Simulation summary

formula, space group, case, method, result, measured
beta-tridymite SiO₂, P6₃/mmc, (0001)-plane biaxial strain: -2.4%, DFT (PBEsol), me* 0.60 m₀, "SiO2 (amorphous): electron mass = 0.5 m_e (film, tunnelling effective mass, thermally grown thin oxide, Fowler-Nordheim tunnelling)"
GeZrO₄, Cmmm, "[010] axis strained by +2%, remaining dimensions unchanged", SCAN, calculated lowest direct bandgap 1.885 eV, -